Simulation summary

clean Si(100)-p(2×2) with buckled dimers, surface Si atom (bonded to 3 Si, and to Br of the adsorbate; 0.3 Å below the adsorbate-free surface's top heavy atom) beside reacted SiBr4 (split into Br3Si (on Si) and Br (on Si)), surface concentration Γ = 0.85 nm⁻² | r²SCAN on r²SCAN+rVV10 geometries (remark: other products may be lower) | ground-state Bader charge of Si 0.48 e | Bader charge on core-ionised Si, counting the hole's positive charge -0.70 e
dried a-SiO2 with strained, exposed Si atoms and 1.4 free OH groups per nm², surface Si atom (bonded to 3 O, and to O of the adsorbate; 1.5 Å below the adsorbate-free surface's top heavy atom) beside reacted MeSO3H (split into CH3O3S (on Si) and H (on O)), surface concentration Γ = 0.69 nm⁻² | r²SCAN on r²SCAN+rVV10 geometries (remark: one small patch, and a learned potential made the glass; the surface is metastable, as it has a lower form; other products may be lower) | ground-state Bader charge of Si 3.23 e | Bader charge on core-ionised Si, counting the hole's positive charge 3.49 e